According to HSE12s, BaYRe4P4 (space group P4/mmm) (at 3 GPa) has a second-order elastic constant C33 of 163.8 GPa, a second-order elastic constant C44 of 49.47 GPa, a Poisson's ratio (Hill) of 0.360, a longitudinal wave velocity of the polycrystalline aggregate of 4.362 km/s, an aggregate shear-wave velocity V_S of 2.042 km/s and a θ_D from the mean sound velocity of 261.8 K.
According to PBEsol+U, Ga2Mn2Sm (space group #139) (remark: not the ground state) has a density of states within about 0.2 eV of the Fermi energy of 1.197 states/eV per atom, a spin polarization around the Fermi energy of -11.83 % and a maximum local spin moment of 5.529 μ_B.